Computed values

| Compound | Space group | Theory | Remark | Result | measured |
|---|---|---|---|---|---|
| orthorhombic YZnInTe3 | Pnma | HSE06 | - | electronic dielectric constant 9.66; refr. index 3.11; optical birefringence 0.100; R (below E_g) 0.263; electronic polarizability volume 32.8 Å³ per formula unit | - |
| NiGeF4 | Pmn21 | r2SCAN+U and HSE06 | has imaginary modes | electronic dielectric constant 2.47; refr. index 1.57; optical birefringence 0.019; R (below E_g) 0.050; electronic polarizability volume 7.16 Å³ per formula unit; highest infrared-active longitudinal optical mode frequency 597 cm^-1 | - |
| Tl9GdTe6 | I4/m | HSE06 | - | electronic dielectric constant 15.4; refr. index 3.92; optical birefringence 0.082; R (below E_g) 0.352; electronic polarizability volume 103 Å³ per formula unit | - |
| barium monoferrite (BaFe2S4) | - | HSE06 | - | electronic dielectric constant 6.32; refr. index 2.51; optical birefringence 0.456; R (below E_g) 0.186; electronic polarizability volume 24.5 Å³ per formula unit | - |
| YbNbO4 | C2/c | r2SCAN and HSE06 | - | electronic dielectric constant 4.38; ionic part of the relative permittivity 14.8; refr. index 2.09; optical birefringence 0.098; R (below E_g) 0.125; electronic polarizability volume 9.03 Å³ per formula unit | - |
| CdAl4P4Se | R3m | r2SCAN | - | electronic dielectric constant 7.21; ionic part of the relative permittivity 2.51; refr. index 2.69; optical birefringence 0.068; R (below E_g) 0.209; electronic polarizability volume 35.1 Å³ per formula unit | - |
| triclinic copper titanate | P-1 | HSE06 | - | electronic dielectric constant 5.16; refr. index 2.27; optical birefringence 0.284; R (below E_g) 0.151; electronic polarizability volume 7.30 Å³ per formula unit | - |
| rhombohedral La6IrO12 | R-3 | r2SCAN and HSE06 | - | electronic dielectric constant 4.61; ionic part of the relative permittivity 17.5; refr. index 2.15; optical birefringence 0.079; R (below E_g) 0.133; electronic polarizability volume 39.7 Å³ per formula unit | - |
| orthorhombic Sr2ScAlO5 | Ima2 | r2SCAN | - | electronic dielectric constant 3.50; ionic part of the relative permittivity 12.9; refr. index 1.87; optical birefringence 0.082; R (below E_g) 0.092; electronic polarizability volume 13.4 Å³ per formula unit | - |
| CaSO4 | P6422 | HSE06 | - | electronic dielectric constant 2.28; refr. index 1.51; optical birefringence 0.061; R (below E_g) 0.041; electronic polarizability volume 6.31 Å³ per formula unit | refractive index 1.505 (soluble anhydrite); CaSO4 (anhydrite, Cmcm): electronic permittivity 2.5 (polycrystal, at optical frequencies), size of the birefringence 0.044 (at 589 nm, gamma minus alpha) |
| tetragonal K3NaSn3Se8 | P4/nbm | HSE06 | - | electronic dielectric constant 5.04; refr. index 2.24; optical birefringence 0.186; R (below E_g) 0.147; electronic polarizability volume 61.6 Å³ per formula unit | - |
| AgMg3(CO3)4 | C2 | HSE06 | - | electronic dielectric constant 3.76; refr. index 1.94; optical birefringence 0.503; R (below E_g) 0.102; electronic polarizability volume 23.1 Å³ per formula unit | - |